{"formula": "AsMg₂Sb₃Zn₄", "sg": "Cm", "xc": "PBEsol", "density ρ [g/cm³]": 5.697, "mean nearest-neighbor separation [angstrom]": 2.660, "cell parameter a [angstrom]": 15.92, "b [angstrom]": 4.204, "unit cell dimension c [angstrom]": 7.366, "β angle of the conventional unit cell [degrees]": 117.4}
{"formula": "O₆PbV₂", "sg": "P-31m", "xc": "r2SCAN", "remark": "without LO-TO splitting", "top zone-centre optical mode [cm-1]": 743}
{"formula": "Cl₂Cs", "sg": "C2/m", "case": "with the lattice vectors of CsBr₂", "xc": "GW (G₀W₀@r2SCAN)", "calculated E_g^dir [eV]": 5.498}
{"formula": "ST12 Ge", "xc": "LDA", "calculated E_g^dir [eV]": 0.486}
{"formula": "LiScAgAl", "sg": "F-43m", "xc": "rev-vdW-DF2", "B_0 [GPa]": 75}
{"formula": "In2AsBi", "sg": "I-42d", "xc": "PBEsol", "cell volume per atom [Å^3/atom]": 32.7}
{"formula": "F₆LiTiTl", "sg": "P312", "xc": "HSE06", "calculated E_g [eV]": 5.29}
{"formula": "In2Ga2PSb3", "sg": "P3m1", "xc": "PET-MAD-S 1.6 (machine-learned potential)", "remark": "without LO-TO splitting", "top zone-centre optical mode [cm-1]": 328}
{"formula": "ordered ZnTe₀.₅Se₀.₅", "sg": "Cm", "case": "(001) biaxial strain, ε = +1.6%", "xc": "PBEsol", "frequency of the lowest Γ-point optical mode (negative values denote imaginary frequencies) [cm-1]": 36.14}
{"formula": "Co₃HfIn₃Ir₃Lu₂", "sg": "Imm2", "xc": "PBEsol+DMFT", "remark": "not the ground state", "largest lasting magnetic moment of any d shell in the paramagnetic regime [μB]": 0.620, "largest instantaneous d-shell magnetic moment [μB]": 1.528, "mass enhancement m*/m": 2.118}
{"formula": "C15 NbCo2", "sg": "Fd-3m", "case": "+2% biaxial strain in the (001) plane", "xc": "LDA (VWN)", "calculated E_g [eV]": 0.00, "experimental value": "unstrained NbCo2 (MgCu2 type, Fd-3m): band gap 0 eV (a metal, no gap)"}
{"formula": "Cd₃Se₃TeZn", "sg": "Pm", "xc": "optPBE-vdW", "cell volume per atom [Å^3/atom]": 30.1}
{"formula": "Cd₂Hg₄STe₅", "sg": "P3m1", "case": "+0.5% strain applied along the [1-100] axis", "xc": "PBEsol", "frequency of the lowest Γ-point optical mode (negative values denote imaginary frequencies) [cm-1]": 14.87}
{"formula": "Rh7Sn", "sg": "Fm-3m", "xc": "WC", "cell volume per atom [Å^3/atom]": 14.4}
{"formula": "Cd₂Mg₃S₆Zn", "sg": "P1", "xc": "LDA", "remark": "doubtful: it includes the strain energy of another functional's geometry", "formation energy per atom [eV atom⁻¹]": -1.12}
{"formula": "CuIn₅", "sg": "P-3m1", "xc": "PET-MAD-S 1.6 (machine-learned potential)", "single-crystal elastic constant C44 [GPa]": 1.90, "isotropic Poisson ratio (VRH)": 0.478, "longitudinal sound velocity v_l (polycrystalline) [km/s]": 2.476, "shear sound speed (polycrystalline) [km/s]": 0.508, "elastic Debye temperature θ_D [K]": 60.61}